Calculations on La2Fe3Co2Ni12 [R-3m] with r2SCAN yield a lead of parallel spins over the best other order of 68 meV per magnetic atom.
With HSE06+D3, we obtain for AgZrIO$_6$ [P312, trigonal] a volume of 14 Å³ per atom.
Calculations on PbPdF8 [P-1] with r2SCAN yield a formation energy of -1.7 eV per atom.
Calculations on ThPtGe [Amm2, orthorhombic] with r2SCAN yield a volume of 22 Å³ per atom.